Calculated properties

| Compound | Case | Theory | Average DOS within approximately ±0.4 eV of the Fermi level [states/eV per atom] | Degree of spin polarisation around EF [%] | Total spin moment per cell [μ_B] | Maximum atom-resolved spin moment [μ_B] |
|---|---|---|---|---|---|---|
| D03 Fe₃Ga | tin incorporated on the gallium sublattice (Sn_Ga), 25% Sn doping | LDA (VWN) | 1.024 | -34.27 | 24.49 | 2.515 |